* hexagonal La2O3, nearest-neighbor H_{i}–O_{i} pair, charge state +1, at the O site with 6 La neighbors at 2.73 Å: r2SCAN Bader effective charge of an individual La atom at a distance of 3.0 Å from the defect center 2.10 e, Bader effective charge of an individual O atom at a distance of 3.1 Å from the defect center -1.37 e, Bader effective charge of an individual La atom at a distance of 3.2 Å from the defect center 2.06 e, Bader effective charge of an individual O atom at a distance of 3.6 Å from the defect center -1.36 e, Bader effective charge of an individual O atom at a distance of 3.7 Å from the defect center -1.36 e, Bader effective charge of an individual O atom at a distance of 3.8 Å from the defect center -1.36 e
* Cu (Fm-3m, #225), La substituting for Cu at the (111) coherent twin boundary: r2SCAN Bader charge on La at the site closest to the fault plane 1.11 e, shortest interatomic distance from La at the site adjacent to the fault plane (closest site) 2.688 Å, Bader charge of La far from the fault 1.10 e, nearest-neighbor distance of La far from the fault 2.686 Å, V_rel (far from the fault) 22.4 Å3